{"compound": "MnPd3Te8", "space_group": "No. 12", "method": "r²SCAN+rVV10", "largest sphere-integrated spin magnetisation [Bohr magnetons]": 3.72}